Relaxed structures from a DFT study of these cases:
- an O vacancy with added 2 H near the interface of SiO2 on the polar faces of GaN
- an O vacancy near the interface of SiO2 on the polar faces of GaN

They can include metastable forms and reference structures, such as a clean host or a free molecule. Learned potentials proposed many of the starting structures, and made any amorphous part.

A periodic cell (Ga79H8N75O72Si33, charge +2), relaxed in r2SCAN:
267
Lattice="11.4786 0 0 -0.4415 11.4701 0 0.483 -0.349 25.1699" pbc="T T T"
N 2.287 8.868 0.442
N 8.445 7.222 0.525
N 4.583 11.137 0.599
N 9.371 4.202 0.708
N 6.239 4.905 0.749
N 3.212 5.756 0.722
N 0.106 6.499 0.726
N 5.4 8.037 0.687
N 10.698 9.583 0.832
N 7.711 10.377 0.847
N 1.875 0.48 0.856
N 10.305 1.207 0.909
N 7.188 1.948 0.896
N 1 3.49 0.856
N 4.101 2.747 0.972
Ga 4.061 9.372 1.207
Ga 3.709 0.906 1.336
Ga 8.004 5.45 1.267
Ga 1.869 7.082 1.261
Ga 10.242 7.755 1.252
Ga 7.187 8.573 1.322
Ga 1.016 10.11 1.319
Ga 6.747 0.136 1.374
Ga 8.968 2.45 1.433
Ga 2.753 4.02 1.436
Ga 11.111 4.758 1.364
Ga 4.989 6.227 1.366
Ga 0.552 1.725 1.498
Ga 5.874 3.208 1.52
Ga 9.444 10.911 1.491
N 4.085 9.339 3.221
N 6.749 0.143 3.344
N 3.673 0.912 3.33
N 11.141 4.744 3.332
N 8.056 5.514 3.264
N 4.983 6.277 3.316
N 1.892 7.068 3.255
N 10.245 7.796 3.253
N 7.186 8.558 3.282
N 1.015 10.091 3.289
N 0.576 1.7 3.426
N 8.949 2.457 3.393
N 5.868 3.211 3.44
N 2.761 4.001 3.378
N 9.413 10.868 3.421
Ga 3.212 5.796 3.937
Ga 0.115 6.545 3.895
Ga 8.5 7.28 3.928
Ga 5.411 8.072 3.905
Ga 2.344 8.836 3.919
Ga 10.733 9.562 3.938
Ga 4.542 11.102 3.941
Ga 1.907 0.402 3.95
Ga 10.283 1.19 4.02
Ga 7.191 1.92 4.003
Ga 4.084 2.7 3.983
Ga 0.994 3.494 3.991
Ga 9.368 4.257 3.959
Ga 6.314 5.016 3.97
Ga 7.632 10.336 3.961
N 1.895 0.406 5.92
N 4.089 2.712 5.946
N 0.999 3.48 5.939
N 9.371 4.255 5.924
N 6.311 5.018 5.931
N 3.232 5.788 5.902
N 0.129 6.544 5.89
N 8.505 7.29 5.905
N 5.433 8.069 5.892
N 2.352 8.845 5.902
N 10.741 9.578 5.905
N 7.64 10.34 5.929
N 4.552 11.111 5.918
N 10.288 1.181 5.981
N 7.184 1.933 5.951
Ga 3.659 0.914 6.525
Ga 8.946 2.463 6.546
Ga 5.869 3.231 6.543
Ga 2.764 4.008 6.517
Ga 11.143 4.751 6.509
Ga 4.998 6.292 6.544
Ga 1.907 7.056 6.493
Ga 10.265 7.812 6.518
Ga 4.125 9.333 6.538
Ga 1.01 10.104 6.538
Ga 9.412 10.842 6.545
Ga 6.764 0.146 6.553
Ga 0.59 1.689 6.556
Ga 8.06 5.522 6.585
Ga 7.194 8.566 6.557
N 6.782 0.152 8.52
N 3.657 0.922 8.49
N 0.61 1.693 8.549
N 8.94 2.455 8.494
N 5.865 3.238 8.507
N 2.747 4.024 8.474
N 11.138 4.739 8.473
N 5.016 6.287 8.531
N 1.935 7.063 8.47
N 10.26 7.818 8.491
N 7.207 8.57 8.538
N 4.15 9.336 8.533
N 1.014 10.116 8.536
N 9.437 10.832 8.514
N 8.051 5.514 8.57
Ga 4.073 2.739 9.044
Ga 0.131 6.537 8.958
Ga 10.273 1.176 9.054
Ga 7.177 1.95 9.137
Ga 0.999 3.51 9.119
Ga 9.38 4.219 9.141
Ga 3.261 5.765 9.102
Ga 2.36 8.861 9.057
Ga 4.566 11.159 9.091
Ga 1.931 0.411 9.171
Ga 6.287 4.99 9.225
Ga 8.512 7.296 9.19
Ga 5.475 8.045 9.187
Ga 10.744 9.563 9.19
Ga 7.675 10.353 9.175
N 4.004 2.786 10.938
N 0.205 6.542 10.876
N 10.286 1.178 10.976
N 7.141 1.952 11.097
N 0.951 3.515 11.148
N 9.377 4.193 11.098
N 3.259 5.785 11.101
N 2.392 8.866 11.07
N 7.732 10.372 11.129
N 4.538 11.186 11.065
N 8.514 7.273 11.184
N 5.487 8.065 11.231
N 10.797 9.486 11.222
N 1.952 0.424 11.295
N 6.227 4.968 11.262
Ga 1.935 7.062 11.305
Ga 0.534 1.684 11.484
Ga 4.173 9.393 11.468
Ga 11.108 4.845 11.628
Ga 6.799 0.161 11.735
Ga 3.775 1.069 11.72
Ga 8.935 2.397 11.723
Ga 5.745 3.124 11.718
Ga 10.328 7.633 11.673
Ga 9.514 10.878 11.743
Ga 2.749 4.007 11.783
Ga 8.035 5.451 11.772
Ga 4.959 6.294 11.939
Ga 7.276 8.627 11.902
Ga 1.056 10.07 11.889
O 10.7 6.036 13.099
O 4.891 2.026 13.199
H 2.747 3.98 13.307
O 10.651 -0.091 13.38
O 8.803 1.828 13.438
O 5.978 11.071 13.399
O 8.212 5.32 13.558
O 1.566 9.675 13.611
O 7.379 8.867 13.715
O 4.714 6.411 13.776
Si 9.629 0.76 14.334
Si 9.633 5.543 14.26
Si 6.891 10.237 14.445
Si 4.96 2.402 14.803
H 0.76 7.54 14.77
O 6.042 3.626 14.88
O 10.137 4.166 14.918
Si 1.544 8.768 14.913
O 8.149 11.139 14.966
O 3.177 8.074 15.103
Si 3.958 6.481 15.175
H 3.492 10.722 15.15
O 3.5 2.881 15.315
O 2.736 5.43 15.291
O 9.643 6.76 15.328
O 10.487 1.58 15.446
H 3.832 8.755 15.359
O 5.439 1.163 15.721
O 0.948 3.376 15.657
O 5.824 10.028 15.682
Si 10.842 3.094 15.907
Si 2.434 3.931 15.931
Si 4.623 11.082 16.032
O 7.371 5.762 16.053
Si 6.787 4.236 16.196
O 1.363 9.549 16.29
Si 8.509 6.875 16.471
O 4.782 6.65 16.56
O 7.899 3.195 16.703
O 8.111 8.441 16.66
O 10.362 9.874 16.887
O 5.627 4.339 17.334
O 10.338 3.272 17.45
O 2.596 4.086 17.499
Si 8.881 9.598 17.52
O 4.145 10.837 17.542
Si 0.346 9.609 17.567
O 7.905 10.869 17.723
Si 5.273 5.811 17.925
O 9.107 6.422 17.899
Si 8.818 3.112 18.055
O 0.436 8.181 18.334
O 0.82 10.823 18.529
O 6.596 6.336 18.724
O 8.577 1.729 18.829
Si 2.677 4.83 18.923
O 4.034 5.733 18.94
Si 7.913 0.27 19.04
O 9.273 9.144 19.028
Si 4.792 -0.149 19.085
O 8.359 4.284 19.084
O 1.409 5.808 19.125
Si 8.144 5.893 19.097
O 6.324 0.334 19.202
O 3.877 1.167 19.309
Si 0.948 7.286 19.601
O 2.757 3.633 19.973
O 3.957 10.054 20.032
Si 1.101 -0.162 20.091
O 2.253 8.007 20.216
Si 3.023 2.089 20.346
O 1.556 1.365 20.365
Si 9.342 10.055 20.381
O 8.043 11.011 20.374
O 8.601 6.539 20.49
O 10.593 11.071 20.469
O 11.217 7.099 20.674
Si 2.809 9.346 20.947
O 1.574 10.386 21.042
Si 9.754 7.319 21.327
O 9.438 8.9 21.488
O 3.901 2.213 21.691
O 5.322 0.061 22.32
O 3.209 8.916 22.461
Si 4.808 1.496 22.811
O 9.659 6.739 22.856
O 5.712 8.972 23.395
O 4.911 4.486 23.505
O 11.063 4.581 23.545
O 1.092 7.658 23.523
O 9.756 2.231 23.629
O 6.031 2.253 23.568
O 8.358 4.428 23.642
O 2.317 5.055 23.563
O 1.111 1.199 23.732
O 6.961 6.57 23.659
O 7.778 -0.24 23.799
O 4.263 6.926 23.806
O 8.307 8.639 23.842
Si 2.268 8.705 23.786
Ga 5.59 10.716 23.758
O 9.904 10.657 23.821
Ga 0.748 5.903 23.929
O 1.636 10.211 23.876
O 3.691 1.043 23.966
Si 9.783 3.772 24.049
Ga 6.595 4.019 23.962
Si 8.515 7.053 23.957
Ga 10.845 0.9 24.099
Si 3.767 5.396 24.09
Si 5.724 7.574 24.082
Si 8.436 10.177 24.242
Si 2.3 0.29 24.264
H 7.646 1.569 25.039
H 1.492 3.091 25.001
H 11.126 9.353 24.985
H 4.665 2.428 25.126

A periodic cell (Ga79H8N75O72Si33), relaxed in r2SCAN:
267
Lattice="11.4786 0 0 -0.4415 11.4701 0 0.483 -0.349 25.1699" pbc="T T T"
N 2.292 8.858 0.433
N 8.453 7.212 0.51
N 4.586 11.125 0.589
N 9.375 4.192 0.691
N 6.245 4.893 0.738
N 3.217 5.743 0.706
N 0.111 6.488 0.71
N 5.405 8.025 0.674
N 1.881 0.473 0.839
N 1.003 3.479 0.842
N 10.701 9.573 0.819
N 7.714 10.368 0.833
N 10.309 1.198 0.899
N 7.191 1.936 0.887
N 4.103 2.733 0.957
Ga 4.066 9.358 1.215
Ga 3.712 0.894 1.349
Ga 8.01 5.441 1.271
Ga 1.873 7.067 1.266
Ga 10.249 7.745 1.257
Ga 7.192 8.561 1.324
Ga 1.018 10.102 1.321
Ga 6.75 0.125 1.382
Ga 8.97 2.441 1.435
Ga 2.757 4.006 1.435
Ga 11.115 4.747 1.362
Ga 4.992 6.215 1.367
Ga 0.557 1.715 1.5
Ga 5.873 3.196 1.521
Ga 9.447 10.899 1.492
N 1.892 7.051 3.24
N 10.246 7.781 3.239
N 4.085 9.325 3.206
N 6.746 0.128 3.335
N 3.672 0.897 3.321
N 11.14 4.73 3.314
N 8.054 5.502 3.252
N 4.981 6.263 3.302
N 7.185 8.543 3.269
N 1.015 10.078 3.274
N 0.577 1.684 3.415
N 8.946 2.445 3.382
N 5.862 3.198 3.43
N 2.76 3.985 3.363
N 9.412 10.852 3.41
Ga 3.211 5.778 3.947
Ga 0.115 6.529 3.906
Ga 8.501 7.268 3.936
Ga 5.408 8.056 3.917
Ga 2.343 8.821 3.924
Ga 10.736 9.546 3.946
Ga 1.907 0.383 3.966
Ga 10.282 1.176 4.024
Ga 7.184 1.907 4.007
Ga 4.078 2.685 4
Ga 0.994 3.481 3.997
Ga 9.37 4.246 3.964
Ga 6.309 5.004 3.979
Ga 7.629 10.322 3.969
Ga 4.538 11.086 3.954
N 1.892 0.38 5.914
N 7.171 1.918 5.939
N 4.074 2.693 5.947
N 0.994 3.464 5.924
N 9.369 4.246 5.911
N 6.301 5.005 5.921
N 3.226 5.766 5.888
N 0.126 6.523 5.873
N 8.501 7.278 5.895
N 5.424 8.05 5.878
N 2.348 8.827 5.876
N 10.745 9.557 5.894
N 7.632 10.323 5.918
N 4.543 11.091 5.908
N 10.282 1.164 5.965
Ga 8.936 2.453 6.537
Ga 11.146 4.734 6.533
Ga 1.907 7.043 6.51
Ga 10.268 7.79 6.534
Ga 9.411 10.818 6.542
Ga 6.749 0.128 6.565
Ga 3.652 0.889 6.556
Ga 0.592 1.672 6.563
Ga 5.855 3.219 6.554
Ga 2.748 3.997 6.552
Ga 8.05 5.509 6.59
Ga 4.982 6.278 6.573
Ga 7.18 8.547 6.571
Ga 4.11 9.31 6.564
Ga 1.018 10.074 6.572
N 1.935 7.049 8.434
N 6.763 0.134 8.513
N 3.645 0.889 8.503
N 0.603 1.665 8.517
N 8.922 2.452 8.463
N 5.844 3.227 8.5
N 2.719 4.006 8.491
N 11.142 4.713 8.476
N 4.99 6.276 8.527
N 10.263 7.789 8.485
N 7.191 8.552 8.529
N 4.13 9.308 8.508
N 1.022 10.075 8.54
N 9.437 10.806 8.49
N 8.032 5.502 8.552
Ga 10.265 1.168 9.012
Ga 4.049 2.72 9.049
Ga 0.169 6.521 9.001
Ga 7.163 1.94 9.123
Ga 9.373 4.218 9.132
Ga 4.546 11.093 9.14
Ga 1.901 0.378 9.203
Ga 0.979 3.456 9.181
Ga 6.258 4.991 9.236
Ga 3.221 5.771 9.17
Ga 8.506 7.28 9.187
Ga 5.438 8.043 9.239
Ga 2.371 8.801 9.177
Ga 10.754 9.536 9.194
Ga 7.669 10.336 9.153
N 10.233 1.18 10.893
N 3.984 2.752 10.94
N 0.23 6.516 10.871
N 7.135 1.956 11.073
N 9.361 4.202 11.073
N 3.237 5.753 11.094
N 2.412 8.803 11.091
N 7.735 10.366 11.104
N 4.546 11.134 11.077
N 0.907 3.424 11.208
N 8.518 7.257 11.167
N 5.484 8.049 11.197
N 10.789 9.481 11.233
N 1.914 0.381 11.262
N 6.214 4.954 11.257
Ga 3.738 1.001 11.618
Ga 11.112 4.838 11.606
Ga 10.351 7.598 11.645
Ga 6.772 0.153 11.667
Ga 0.443 1.564 11.684
Ga 8.923 2.41 11.665
Ga 5.723 3.116 11.697
Ga 1.922 7.021 11.746
Ga 9.538 10.897 11.656
Ga 2.725 3.998 11.788
Ga 8.017 5.443 11.765
Ga 7.248 8.6 11.829
Ga 4.92 6.304 11.945
Ga 4.138 9.347 11.869
Ga 1.115 9.994 11.906
O 10.648 6.019 13.076
O 10.967 0.318 13.187
O 4.913 2.08 13.209
H 2.735 3.938 13.317
H 1.738 6.911 13.263
O 8.977 2.02 13.445
H 4.214 9.494 13.393
O 6.748 -0.059 13.453
O 8.176 5.314 13.566
O 7.464 8.965 13.632
O 1.442 9.787 13.686
O 4.755 6.449 13.79
Si 9.598 5.586 14.246
Si 9.861 0.947 14.251
Si 7.164 10.384 14.315
Si 4.946 2.475 14.772
O 8.536 11.144 14.801
O 6.085 3.617 14.937
O 10.106 4.274 15.029
H 0.558 7.794 15.019
Si 1.617 8.809 14.951
Si 3.914 6.702 15.143
O 3.084 8.097 15.099
O 2.832 5.482 15.346
O 9.602 6.851 15.27
O 3.518 2.907 15.367
O 10.603 1.692 15.483
O 5.35 1.151 15.693
O 0.98 3.523 15.699
O 6.164 10.192 15.665
Si 2.492 4.029 15.948
Si 10.893 3.219 15.953
O 7.4 5.815 16.081
Si 6.797 4.3 16.225
O 1.501 9.723 16.317
Si 5.143 11.198 16.278
O 4.819 6.779 16.541
Si 8.533 6.95 16.458
O 8.178 8.53 16.688
O 7.894 3.244 16.769
O 10.448 9.968 16.924
O 5.635 4.435 17.352
O 10.366 3.346 17.504
O 2.637 4.098 17.537
Si 0.466 9.69 17.541
Si 8.973 9.675 17.532
O 4.357 10.807 17.574
O 7.983 10.963 17.743
Si 5.28 5.943 17.869
O 9.138 6.492 17.89
Si 8.847 3.204 18.092
O 0.499 8.25 18.32
O 0.905 10.877 18.569
O 6.613 6.443 18.702
O 8.622 1.821 18.893
Si 2.741 4.894 18.92
O 4.063 5.839 18.924
Si 8.012 0.346 19.088
O 8.373 4.378 19.113
Si 8.149 5.989 19.079
O 9.328 9.225 19.052
Si 4.879 -0.131 19.159
O 6.408 0.377 19.234
O 1.454 5.851 19.151
O 3.941 1.172 19.3
Si 0.979 7.339 19.58
O 2.876 3.7 19.986
Si 1.181 -0.095 20.109
O 4.03 10.057 20.054
O 2.259 8.075 20.239
O 1.622 1.445 20.348
Si 3.097 2.146 20.328
Si 9.428 10.113 20.412
O 8.135 11.084 20.415
O 8.602 6.642 20.475
O 10.681 11.125 20.515
O 11.233 7.14 20.643
Si 2.851 9.384 20.978
O 1.683 10.496 21.077
Si 9.783 7.364 21.319
O 9.51 8.952 21.509
O 3.981 2.22 21.668
O 5.352 0.049 22.317
O 3.239 8.932 22.485
Si 4.839 1.484 22.811
O 9.674 6.749 22.834
O 5.732 8.958 23.38
O 4.92 4.468 23.496
O 11.066 4.584 23.526
O 2.329 5.045 23.543
O 1.117 7.645 23.498
O 6.056 2.24 23.571
O 9.777 2.229 23.601
O 8.366 4.416 23.616
O 6.976 6.563 23.645
O 1.116 1.187 23.71
O 7.784 -0.253 23.778
O 4.279 6.909 23.788
O 8.322 8.635 23.822
Si 2.277 8.699 23.798
Ga 5.597 10.696 23.772
O 9.907 10.658 23.807
O 3.692 1.032 23.931
Ga 0.761 5.893 23.927
Si 8.529 7.05 23.946
O 1.629 10.2 23.868
Si 9.792 3.768 24.038
Ga 6.607 4.014 23.968
Ga 10.852 0.897 24.102
Si 3.777 5.383 24.082
Si 5.736 7.562 24.076
Si 8.443 10.171 24.236
Si 2.304 0.279 24.252
H 7.645 1.557 25.031
H 1.495 3.077 24.988
H 11.129 9.344 24.972
H 4.665 2.412 25.113

A periodic cell (Ga79H8N75O72Si33, charge +4), relaxed in r2SCAN:
267
Lattice="11.4786 0 0 -0.4415 11.4701 0 0.483 -0.349 25.1699" pbc="T T T"
N 8.496 7.228 0.507
N 2.336 8.871 0.47
N 4.642 11.144 0.609
N 9.431 4.209 0.713
N 3.268 5.758 0.737
N 0.165 6.5 0.746
N 5.444 8.048 0.698
N 6.29 4.911 0.764
N 10.752 9.589 0.848
N 1.93 0.48 0.882
N 10.366 1.214 0.922
N 7.247 1.955 0.907
N 1.061 3.492 0.871
N 7.767 10.393 0.851
N 4.16 2.75 0.985
Ga 10.296 7.758 1.248
Ga 4.116 9.385 1.222
Ga 3.769 0.909 1.346
Ga 8.061 5.458 1.261
Ga 1.927 7.082 1.281
Ga 7.241 8.583 1.313
Ga 1.068 10.114 1.346
Ga 6.803 0.145 1.385
Ga 9.027 2.458 1.439
Ga 2.814 4.022 1.448
Ga 11.171 4.759 1.375
Ga 5.044 6.235 1.376
Ga 0.612 1.731 1.517
Ga 5.933 3.214 1.533
Ga 9.499 10.917 1.499
N 4.149 9.349 3.239
N 3.74 0.917 3.349
N 11.212 4.746 3.347
N 8.123 5.52 3.268
N 5.048 6.284 3.333
N 1.96 7.072 3.275
N 10.312 7.802 3.259
N 7.251 8.565 3.281
N 1.081 10.095 3.317
N 6.814 0.15 3.361
N 0.645 1.705 3.447
N 9.015 2.461 3.406
N 2.831 4.002 3.393
N 9.478 10.872 3.434
N 5.936 3.215 3.457
Ga 3.278 5.796 3.945
Ga 0.182 6.55 3.895
Ga 8.567 7.288 3.92
Ga 5.479 8.081 3.904
Ga 2.413 8.839 3.931
Ga 10.797 9.565 3.943
Ga 1.978 0.407 3.965
Ga 10.351 1.194 4.022
Ga 7.258 1.925 4.013
Ga 4.153 2.703 3.993
Ga 1.067 3.499 4.003
Ga 9.438 4.263 3.957
Ga 6.383 5.022 3.971
Ga 7.697 10.341 3.96
Ga 4.608 11.109 3.953
N 1.978 0.41 5.948
N 9.455 4.26 5.93
N 6.388 5.021 5.945
N 3.302 5.785 5.919
N 0.207 6.549 5.901
N 8.581 7.301 5.906
N 5.506 8.081 5.902
N 2.429 8.846 5.926
N 10.817 9.583 5.922
N 7.714 10.346 5.94
N 4.627 11.116 5.946
N 10.369 1.183 5.992
N 7.26 1.937 5.976
N 4.168 2.714 5.966
N 1.085 3.485 5.961
Ga 3.742 0.922 6.543
Ga 9.031 2.469 6.535
Ga 5.942 3.236 6.547
Ga 2.85 4.005 6.537
Ga 11.227 4.757 6.507
Ga 5.068 6.301 6.525
Ga 1.983 7.056 6.499
Ga 10.343 7.812 6.513
Ga 7.27 8.572 6.549
Ga 4.198 9.338 6.548
Ga 1.088 10.106 6.54
Ga 9.486 10.848 6.539
Ga 6.84 0.146 6.558
Ga 0.67 1.695 6.558
Ga 8.146 5.532 6.563
N 3.753 0.931 8.531
N 9.04 2.457 8.495
N 5.948 3.245 8.543
N 2.854 4.008 8.517
N 11.237 4.745 8.481
N 5.085 6.304 8.512
N 2.021 7.059 8.494
N 10.349 7.816 8.497
N 7.29 8.578 8.548
N 9.513 10.837 8.525
N 6.864 0.149 8.552
N 0.7 1.698 8.567
N 8.156 5.53 8.556
N 4.222 9.342 8.573
N 1.099 10.116 8.562
Ga 0.22 6.54 8.969
Ga 10.367 1.176 9.051
Ga 7.285 1.955 9.093
Ga 4.165 2.729 9.106
Ga 1.094 3.518 9.122
Ga 9.479 4.226 9.118
Ga 6.384 5.04 9.149
Ga 3.348 5.762 9.115
Ga 2.435 8.848 9.063
Ga 4.647 11.158 9.119
Ga 2.021 0.416 9.16
Ga 8.601 7.309 9.176
Ga 5.557 8.044 9.174
Ga 10.817 9.563 9.164
Ga 7.763 10.349 9.175
N 0.298 6.544 10.899
N 10.397 1.174 10.989
N 7.261 1.964 11.095
N 4.159 2.753 11.069
N 9.478 4.194 11.077
N 3.352 5.764 11.118
N 4.642 11.165 11.127
N 1.069 3.523 11.166
N 6.336 5.052 11.174
N 8.599 7.303 11.194
N 5.57 8.05 11.216
N 2.467 8.85 11.155
N 10.865 9.486 11.204
N 7.824 10.375 11.178
N 2.054 0.425 11.297
Ga 2.028 7.031 11.357
Ga 0.649 1.702 11.458
Ga 5.934 3.243 11.481
Ga 4.26 9.358 11.453
Ga 11.205 4.84 11.63
Ga 6.908 0.168 11.65
Ga 9.061 2.412 11.712
Ga 8.137 5.471 11.71
Ga 10.415 7.63 11.668
Ga 9.627 10.888 11.743
Ga 3.855 1.031 11.842
Ga 2.857 4.007 11.843
Ga 1.125 10.078 11.769
Ga 7.328 8.618 11.894
Ga 5.038 6.298 11.962
O 10.718 6.001 13.089
O 10.832 -0.135 13.422
O 8.924 1.738 13.393
H 2.869 3.91 13.362
O 6.55 -0.181 13.49
O 8.205 5.244 13.492
O 4.629 1.424 13.564
H 5.756 0.416 13.718
O 7.165 8.925 13.713
O 1.16 9.845 13.734
O 4.774 6.335 13.773
H 0.358 10.392 13.976
Si 9.616 5.499 14.21
Si 9.763 0.733 14.328
Si 6.946 10.271 14.545
O 2.923 7.958 14.576
O 5.877 3.537 14.742
H 0.416 7.685 14.84
Si 4.806 2.3 14.944
O 10.079 4.117 14.872
Si 1.51 8.652 14.941
O 8.295 11.068 14.901
Si 3.81 6.608 15.033
O 2.721 5.398 15.245
O 9.565 6.743 15.24
O 10.522 1.558 15.487
O 3.389 2.811 15.47
O 0.878 3.421 15.671
O 7.184 5.903 15.849
O 5.929 10.24 15.831
Si 10.792 3.108 15.913
O 5.486 1.25 16.015
Si 2.365 3.973 15.965
Si 6.598 4.367 15.986
Si 8.387 6.921 16.326
O 1.541 9.469 16.313
O 4.559 6.88 16.471
O 8.14 8.537 16.497
O 7.748 3.391 16.556
Si 5.607 -0.165 16.75
O 10.526 9.787 16.758
O 5.415 4.516 17.091
O 10.171 3.304 17.412
Si 9.028 9.609 17.358
O 2.432 4.142 17.534
Si 0.47 9.528 17.544
O 3.81 10.802 17.469
O 8.191 11.003 17.48
Si 5.092 5.975 17.76
O 8.934 6.459 17.767
Si 8.617 3.253 17.929
O 0.484 8.098 18.291
O 6.279 0.016 18.388
O 0.862 10.748 18.537
O 8.245 1.843 18.641
O 6.441 6.455 18.558
Si 7.953 0.288 18.732
O 3.925 5.824 18.853
O 9.292 9.198 18.898
O 8.159 4.373 19
Si 2.627 4.851 18.956
Si 7.963 5.989 18.987
Si 4.14 11.196 19.032
O 1.328 5.743 19.299
O 4.049 1.175 19.397
Si 0.883 7.257 19.636
O 2.864 3.624 19.956
O 3.914 9.985 20.036
Si 1.077 -0.179 20.076
O 7.928 11.057 20.115
O 1.621 1.335 20.275
O 2.175 7.986 20.276
Si 9.265 10.108 20.258
Si 3.067 2.094 20.379
O 8.451 6.641 20.365
O 10.532 11.115 20.383
O 11.076 7.199 20.612
Si 2.739 9.306 21.004
O 1.529 10.383 21.063
Si 9.603 7.383 21.245
O 9.249 8.974 21.381
O 3.878 2.198 21.753
O 5.396 0.081 22.287
O 3.224 8.925 22.487
O 9.569 6.762 22.746
Si 4.848 1.489 22.832
O 5.726 8.983 23.398
O 4.96 4.507 23.503
O 11.066 4.653 23.532
O 1.133 7.655 23.542
O 6.059 2.261 23.583
O 9.839 2.251 23.622
O 2.361 5.036 23.583
O 1.18 1.199 23.74
O 8.393 4.429 23.656
O 6.97 6.58 23.669
O 7.83 -0.23 23.785
O 4.275 6.941 23.825
Si 2.305 8.697 23.836
O 8.338 8.655 23.85
Ga 5.641 10.729 23.754
O 9.957 10.669 23.82
Si 8.524 7.063 23.942
O 1.664 10.2 23.908
O 3.768 0.982 23.993
Ga 6.634 4.03 23.976
Ga 0.806 5.901 23.951
Ga 10.909 0.911 24.114
Si 9.83 3.791 24.051
Si 3.809 5.399 24.103
Si 5.742 7.588 24.094
Si 8.489 10.192 24.245
Si 2.351 0.276 24.292
H 7.704 1.578 25.05
H 1.557 3.088 25.017
H 11.188 9.365 25
H 4.734 2.431 25.14
